## Mo₃Au₂N₂ (P6₃/mmc, #194)
r2SCAN, quasi-harmonic to first order results
mean linear thermal expansion at 300 K by r2SCAN: 9.0 10⁻⁶/K
mean linear thermal expansion from 300 to 1000 K by r2SCAN: 9.8 10⁻⁶/K
mean Grüneisen parameter at 300 K by r2SCAN: 2.31
thermal pressure coefficient at 300 K by r2SCAN: 6.51 MPa/K
thermal expansion along a at 300 K by r2SCAN: 8.8 10⁻⁶/K
thermal expansion along b at 300 K by r2SCAN: 8.8 10⁻⁶/K

## LaRuOsSi2 (I-4m2)
r2SCAN, quasi-harmonic to first order results
mean linear thermal expansion at 300 K by r2SCAN: 7.1 10⁻⁶/K
mean linear thermal expansion from 300 to 1000 K by r2SCAN: 7.6 10⁻⁶/K
mean Grüneisen parameter at 300 K by r2SCAN: 1.28
thermal pressure coefficient at 300 K by r2SCAN: 2.67 MPa/K
thermal expansion along a at 300 K by r2SCAN: 4.7 10⁻⁶/K
thermal expansion along b at 300 K by r2SCAN: 4.7 10⁻⁶/K

## LiRhAl₂ (Cmcm, #63)
r2SCAN, quasi-harmonic to first order results
mean linear thermal expansion at 300 K by r2SCAN: 12.7 10⁻⁶/K
mean linear thermal expansion from 300 to 1000 K by r2SCAN: 14.2 10⁻⁶/K
mean Grüneisen parameter at 300 K by r2SCAN: 1.66
thermal pressure coefficient at 300 K by r2SCAN: 4.33 MPa/K

## Zr₂Ni₂Cu₅ (C2/m, #12)
r2SCAN, quasi-harmonic to first order results
mean linear thermal expansion at 300 K by r2SCAN: 11.6 10⁻⁶/K
mean linear thermal expansion from 300 to 1000 K by r2SCAN: 12.2 10⁻⁶/K
mean Grüneisen parameter at 300 K by r2SCAN: 1.89
thermal pressure coefficient at 300 K by r2SCAN: 5.55 MPa/K

## La2OTe2 (Ibam)
r2SCAN, quasi-harmonic to first order results
mean linear thermal expansion at 300 K by r2SCAN: 14.5 10⁻⁶/K
mean linear thermal expansion from 300 to 1000 K by r2SCAN: 14.8 10⁻⁶/K
mean Grüneisen parameter at 300 K by r2SCAN: 1.85
thermal pressure coefficient at 300 K by r2SCAN: 2.55 MPa/K